* CdCN2 (R-3m, No. 166), under uniaxial strain of -0.75% in the [1-100] direction: DFT (r2SCAN) energy difference ΔE with respect to the unstrained lattice 0.251 meV atom⁻¹, σ (uniaxial, tension positive) -0.644 GPa